Simulation summary

SiF<sub>3</sub>–NiSi(010) adsorption system (nickel/silicon surface termination, Miller indices in the b < a < c setting)
functional: optB88-vdW//rev-vdW-DF2
remark: the same calculation in rev-vdW-DF2 missed its lab check
E<sub>form</sub> (ref. HF(g), SiH<sub>4</sub>(g), H<sub>2</sub>(g)): -4.72 eV

β-Si3N4(0001) with 6.0 NH2 and 6.0 NH per nm², band of the C-H stretch of CH3 bonded to N (mixed with the antisymmetric C-H stretch of CH3 bonded to N; the 2nd highest in wavenumber of 3 such; 3 modes per cell) at the reacting site after the step N-H* + Hf(NMe2)4 → N-Hf(NMe2)3* + HNMe2, 1.5 nm² cell
functional: DFT-PBEsol
remark: such values missed their lab check in r2SCAN+rVV10; the product may have lower forms
intensity-weighted band center in the harmonic approximation: 2874 cm-1

regular O atom near the a-Al<sub>2</sub>O<sub>3</sub>/a-InGaZn<sub>4</sub>O<sub>7</sub> interface, 2.6 Å into the amorphous InGaZn4O7 from interface 2, total charge +1, reaction: O-H → H on another O, sought towards the channel's middle
functional: HISS
remark: one path at one site in one model; not checked against measurements
forward energy barrier: 0.90 eV
E<sub>a</sub>,rev: 0.97 eV
reaction energy: -0.07 eV

non-crystalline In-Zn oxide of metal composition In:Zn = 5:1, In atom (neighbours O at 2.12, 2.13, 2.16, 2.23, 2.28 and 2.28 Å; nearest metal In at 2.97 Å), no defects, quench #2
functional: HSE06 ΔSCF on r²SCAN geometries
remark: not checked against measurements; a learned potential made the glass
In 3d core-level shift (CLS) from the mean In binding energy in the pristine film: -0.02 eV

CO/HfN(100), Hf/N-terminated surface, supercell area of 1.03 nm²
functional: RPBE//rev-vdW-DF2
remark: not checked against measurements
ΔE<sub>ads</sub> per adsorbate (mean, 1.0 nm^-2, negative = exothermic): -0.59 eV
ΔE<sub>ads</sub> per adsorbate (mean, 3.9 nm^-2, negative = exothermic): -0.76 eV
ΔE<sub>ads</sub> per adsorbate (mean, 5.8 nm^-2, negative = exothermic): -0.73 eV
ΔE<sub>ads</sub> per adsorbate (mean, 7.8 nm^-2, negative = exothermic): -0.70 eV
ΔE<sub>ads</sub> per adsorbate (mean, 9.7 nm^-2, negative = exothermic): -0.67 eV
ΔE<sub>ads</sub> per adsorbate (mean, 10.7 nm^-2, negative = exothermic): -0.54 eV

reaction H2* + F* → HF* + H* on Mo(110) precovered with 8.0 O per nm², supercell area of 1.12 nm²
functional: r²SCAN+rVV10//rev-vdW-DF2
remark: the same calculation in rev-vdW-DF2 missed its lab check on clean surfaces' barriers; it binds differently on the clean surface; the clean surface's value is doubtful
change in transition-state energy from the clean surface, with both energies relative to the gas: 0.66 eV

homogeneous gas-phase protolytic reaction between MoCl<sub>5</sub> and N<sub>2</sub>H<sub>4</sub> producing Mo(NH<sub>2</sub>NH)Cl<sub>4</sub> and HCl
functional: PW6B95-D3(BJ)//ωB97X-D3(BJ)
remark: the same calculation in ωB97M-V missed its lab check on transition metals' reaction enthalpies
enthalpy of reaction at 298 K: -54.8 kJ/mol

CsCl-type RhIn in Pm-3m, r2SCAN structure
functional: r²SCAN + spin-orbit coupling + Boltzmann transport with a constant relaxation time
remark: the same calculation in r2SCAN missed its lab check on Hall coefficients for a constant mean free path; the lattice has imaginary phonons at 295 K in one or more functionals; the mean Hall coefficient's sign depends on the scattering that is assumed
ordinary Hall coefficient for ω<sub>cτ</sub> ≪ 1 at 295 K (R<sub>H</sub> < 0 for electrons): 1.85 ×10⁻¹⁰ m³/C

reaction SiH<sub>2</sub>(C<sub>2</sub>H<sub>4</sub>)(g) + e⁻ → SiH<sub>2</sub>⁻(g) + C<sub>2</sub>H<sub>4</sub>⁺(g) + e⁻
functional: ωB97M-V//ωB97X-D3(BJ)
remark: not checked against measurements
thermodynamic threshold (T = 0 K): 11.14 eV

gaseous HfCl2(OH)2, name: dichlorodihydroxohafnium
functional: ωB97X-D3(BJ)
Hf–Cl interatomic distance (central atom to ligand): 2.355 Å
Hf–O interatomic distance (central atom to ligand): 1.902 Å
angle Cl-Hf-Cl: 110 °
angle subtended at Hf by Cl and O: 109 °
angle O-Hf-O: 111 °

gas-phase dissociative ionization e⁻ + i-C4H10 → iBu + H⁺ + 2 e⁻, parent molecule: isobutane
functional: r²SCAN-D4//ωB97X-D3(BJ)
thermodynamic threshold (T = 0 K): 17.69 eV

cubic Rh-Al compound RhAl in Pm-3m, #221, Rh–vacancy pair on the Al sublattice
functional: RPBE
remark: the same calculation in r2SCAN missed its lab check on diffusion in compounds
barrier height for migration: 1.82 eV
diffusion activation energy Q, E<sub>f</sub> + E<sub>m</sub>, stoichiometric composition at 300 °C: 5.06 eV

Co_2/ML-WSe<sub>2</sub> (ML = monolayer), without surface reaction
functional: HSE06+D3(BJ)//r²SCAN+rVV10
remark: the same calculation in r2SCAN+rVV10 missed its lab check; an atom lies within the surface; rests on an intact structure that is metastable against reacting with the surface; the flat form isn't level
energy of the heaped or upright form less the flat-lying form: -0.42 eV

a free-standing (001) film of 3 cation layers cut from β (C2/m) Ga2O3, indexed on a 12.2 × 3.0 × 5.8 Å cell, bare
functional: r²SCAN+rVV10
remark: not checked against measurements; it may have no barrier to the lower form; only metastable
surface energy γ (mean of both faces): 1.9 J m-2
energy relative to the bulk β (C2/m) phase: 739.4 meV per cation
ΔE above the lowest-energy configuration found for the same film: 97 meV per cation
absolute value of the vacuum-level discontinuity across the film: 0.10 eV

otherwise hydrogen-terminated Si(001) 2x1 surface, reaction SiHCl* → Si* + HCl(g) (elimination from an adsorbed fragment; the group's Cl leaves with one of its own H atoms) bridging neighbouring atoms of two dimers in one row (Si and Si), 2.36 nm² supercell
functional: r²SCAN+rVV10
remark: the reference surface relaxed to a lower form
ZPE correction to E<sub>a</sub>: -0.11 eV
ZPE correction to the reaction energy, with separated products as the final state: -0.08 eV

a-InGaZnO<sub>4</sub> (cooling rate 270 K/ps), Zn atom (bonded to 3 O; 3.05 Å from the defect) at an O vacancy holding two H (charge +2; as one H on metal and a hydroxyl; the missing O was bonded to 1 In, 1 Ga and 2 Zn; nearest metals Ga at 1.8 Å, Zn at 2.1 Å, In at 2.3 Å, Zn at 2.5 Å and Zn at 3.3 Å)
functional: LAK on r²SCAN geometries
remark: such values missed their lab check; a learned potential made the glass
⁶⁷Zn quadrupole coupling C_Q (eQV_zz/h): 48.7 MHz

Sn-O bond-breaking step in wet etching of a tin-oxo resist by aqueous HF (cluster model Sn(CH<sub>3</sub>)(OH)<sub>2</sub>-OSn(OH)<sub>2</sub>CH<sub>3</sub>), 1 M etchant, 3 more waters treated explicitly, bond from the metal to the incoming group forms first
functional: ωB97M-V/SMD//B3LYP-D4
remark: this method missed its lab check; includes the metal's uptake of water; the metal may hold too few waters; forms with a further bridge, which can be much lower, were left out
Gibbs free energy of the reactant complex relative to the separated reactants at 25 °C: -4.4 kJ/mol
activation free energy from the separated reactants to the first transition state (Sn–F bond formation) at 25 °C: -4.3 kJ/mol
relative free energy ΔG of IM1 at 25 °C (bond still intact, new ligand other than water at the metal centre, separated reactants taken as zero): -42.3 kJ/mol
G(TS2, 2 H transfers) − G(separated reactants) at 25 °C: 4.6 kJ/mol
Gibbs energy of the 2nd intermediate with respect to the infinitely separated reactants at 25 °C (bond retained, new group other than water coordinated to the metal): -46.8 kJ/mol
TS3 Gibbs energy vs. free reactants (3 H transfers, 25 °C): -2.2 kJ/mol

the 180° domain wall on (110) in polar orthorhombic (Pca21) HfO2, with the tetragonal pattern reversed and the polar layers in register
functional: HSE06 on r²SCAN+rVV10 geometries
remark: not checked against measurements; the true top may be higher
barrier for the whole wall to move one step with oxygen crossing the cation plane: 55.3 mJ/m²

Ti-doped Σ19(331)[1-10] symmetric tilt GB of fcc Cu, substitutional at a Cu site 1.8 Å from the GB plane, one solute per 1.11 nm²
functional: DFT (r2SCAN)
remark: this method missed its lab check
E<sub>seg</sub> relative to a substitutional site in bulk Cu (negative if bound): -0.02 eV

outward diffusion of C at the Ru(10-10) surface, 1.4 C atoms/nm², from its most stable site 2.15 to 4.3 Å deep to that up to 2.15 Å deep
functional: r²SCAN+rVV10 + harmonic transition-state theory on rescaled rev-vdW-DF2 geometries and vibrations
base-10 logarithm of the rate constant in s⁻¹ at 200 °C: -4.2
base-10 logarithm of the rate constant in s⁻¹ at 300 °C: -1.2
base-10 logarithm of the rate constant in s⁻¹ at 400 °C: 0.9

otherwise hydrogen-terminated Si(001) 2x1 surface, reaction SiCl4(g) → SiCl3* + Cl* (dissociative adsorption) at neighbouring atoms of two dimers in one row (bare Ge and bare Ge), 2.36 nm² supercell
functional: HSE06-D3(BJ)//r²SCAN+rVV10
remark: r2SCAN+rVV10 missed its lab check on barriers; a barrierless path may exist
activation energy with respect to the adsorbed reactant: 0.36 eV
TS energy vs. separated reactants: -0.14 eV
E<sub>a</sub>,rev: 2.13 eV
energetic span of the reaction path (largest rise from any state to a later one): 0.36 eV

polar orthorhombic (Pca21) Hf0.5Zr0.5O2 with La on 6.25% of the cation sites and compensating vacancies on 1.56% of the O sites, (001) film at +1% biaxial strain, one quasi-random Hf15Zr15La2O63 cell, uniform polarization reversal with the polar and spacer layers swapping roles
functional: HSE06 on r²SCAN+rVV10 geometries
remark: not checked against measurements; may be too low, as this method's own top may lie elsewhere
ΔE<sub>sw</sub> (switching barrier): 20.1 meV per formula unit

reaction 2 Ru(acac)3(g) + 15 H2(g) + 3 SiH4(g) → Ru2Si3(s) + 15 C2H4(g) + 12 H2O(g), acac: acetylacetonate
functional: optB88-vdW//rev-vdW-DF2
remark: this method missed its lab check, putting depositions too far uphill
electronic energy of reaction: -1.21 eV
reaction Gibbs energy at 200 °C with all gaseous species at partial pressures of 1 bar: -6.22 eV
reaction Gibbs energy at 300 °C with all gaseous species at partial pressures of 1 bar: -7.74 eV
reaction Gibbs energy at 400 °C with all gaseous species at partial pressures of 1 bar: -9.18 eV

α-cristobalite SiO2(101) with 4.9 NH2 per nm², band of the scissor of CH2 bonded to C and N (mixed with the antisymmetric deformation of CH3 bonded to N; antisymmetric deformation of CH3 bonded to C; 2 modes per cell) at the reacting site after the step N-H* + Hf(NEtMe)4 → N-Hf(NEtMe)3* + HNEtMe, 1.6 nm² cell
functional: DFT-PBEsol
remark: such values missed their lab check in r2SCAN+rVV10; one of several forms of this termination; the product may have lower forms
intensity-weighted band center in the harmonic approximation: 1427 cm-1